Calculated properties

crystal & space group & case & functional & remark & result \\
\hline
LaNiSi2 & Cmcm & r2SCAN structure, axes c < a < b & LAK & - & ballistic conductance per unit area across the (001) plane 0.594 ×10¹⁵ S/m²; ballistic conductance per unit area across the (100) plane 0.494 ×10¹⁵ S/m²; ballistic conductance per unit area across the (010) plane 0.364 ×10¹⁵ S/m²; ballistic conductance per unit area across the (110) plane 0.491 ×10¹⁵ S/m²; ballistic conductance per unit area across the (101) plane 0.533 ×10¹⁵ S/m²; ballistic conductance per unit area across the (011) plane 0.585 ×10¹⁵ S/m² \\
Si dangling bond (backed by two Si and one O) with P in place of the Si near the interface of HfO2 on Si(001) & - & at a depth of 0.5 Å in Si, measured from interface 1 between its upper (001) face and HfO$_2$ & DFT-r2SCAN & one site in one model; shallow levels aren't counted & thermodynamically stable charge state with the Fermi level at the Si valence band maximum 0.00 e; q at E$_F$ = E$_{CBM}$ of Si -2 e \\
isolated neutral Sr–In diatomic system & - & lowest state found, a positive value means In is the positive end of the dipole & scalar-relativistic r²SCAN & - & dipole moment function μ(R) at R = 0.3 Å -2.07 D; dipole moment function μ(R) at R = 0.35 Å -3.48 D; dipole moment function μ(R) at R = 0.4 Å -0.53 D; dipole moment function μ(R) at R = 0.45 Å -2.12 D; dipole moment function μ(R) at R = 0.5 Å -1.59 D; dipole moment function μ(R) at R = 0.6 Å -2.84 D \\
gaseous Ge(SH) & - & name: (sulfanyl)germanium & ωB97X-D3(BJ) & - & E$_{ZPE}$ 0.235 eV \\